PBEsol predicts that Mg12As6BiP (R-3m, rhombohedral) (remark: doubtful: the cell and its end members may not have kept one structure) has an energy relative to the composition-weighted average of Mg6As3P and Mg6As3Bi in their R-3m forms of 12.89 meV per atom.